First-principles data

Sb3S2 [I4/mmm]
functional: DFT-HSE06
density of states within about 0.2 eV of the Fermi level: 0.399 states/eV per atom

Sc4CoPd2Zn [No. 166]
functional: DFT-HSE06
density of states within about 0.2 eV of the Fermi level: 0.443 states/eV per atom

TaO2 [No. 141]
functional: DFT-HSE06
density of states within about 0.2 eV of the Fermi level: 0.172 states/eV per atom

Co3Pt5 [P4/mmm]
functional: DFT-PBEsol
density of states within about 0.2 eV of the Fermi level: 0.992 states/eV per atom
spin polarisation near the Fermi level: -52.85 %
largest spin moment on one atom: 1.942 μB
orbital moment of the most magnetic element: 0.061 μB

NbCdI4 [No. 12], strained +1.5% in shear between [001] and [010]
functional: r²SCAN+D3(BJ)
density of states within about 0.2 eV of the Fermi level: 0.758 states/eV per atom
energy relative to the unstrained cell: 0.454 meV/atom
shear stress: 0.287 GPa

Nb6Mo [No. 12]
functional: DFT-r2SCAN
density of states within about 0.2 eV of the Fermi level: 1.179 states/eV per atom

Co5Pd2 [No. 12], lattice parameters set to Co5Ni2 values
functional: DFT-r2SCAN
density of states within about 0.2 eV of the Fermi level: 0.662 states/eV per atom
spin polarisation near the Fermi level: -70.28 %
largest spin moment on one atom: 1.852 μB

Zn3PrBi2 [No. 164], biaxially strained by +1.2% in the (0001) plane
functional: DFT-r2SCAN
density of states within about 0.2 eV of the Fermi level: 0.841 states/eV per atom
spin polarisation near the Fermi level: 67.08 %
largest spin moment on one atom: 2.128 μB

CrNbZn4 [No. 216]
functional: SCAN
density of states within about 0.2 eV of the Fermi level: 0.338 states/eV per atom
spin polarisation near the Fermi level: -96.37 %
largest spin moment on one atom: 3.214 μB

Zr4GaSiC2 [P-6m2], -1.2% biaxial strain in the (10-10) plane
functional: DFT-PBEsol
density of states within about 0.2 eV of the Fermi level: 0.344 states/eV per atom
energy relative to the unstrained cell: 4.503 meV/atom
mean in-plane stress, positive in tension: -3.728 GPa

Mn5Fe2Pt3 [No. 123]
functional: DFT-HSE06
density of states within about 0.2 eV of the Fermi level: 0.303 states/eV per atom
spin polarisation near the Fermi level: 53.52 %
largest spin moment on one atom: 4.311 μB

CaMgPd2Si2 [No. 164], ε_[11-20] = +0.5%, uniaxial
functional: DFT-PBEsol
density of states within about 0.2 eV of the Fermi level: 0.423 states/eV per atom
energy relative to the unstrained cell: 0.244 meV/atom
uniaxial stress, positive in tension: 0.714 GPa